We ran PBEsol at r2SCAN's lattice on a defect pair of H at an interstitial site and a Ti dopant on a Hf site in ordered Hf₀.₅Zr₀.₅O₂ (Pc) (polar orthorhombic phase, alternating Hf and Zr (001) layers, charge state -3, C1 symmetry) and found that its bond length H-Zr (at the defect) is 1.971 Å.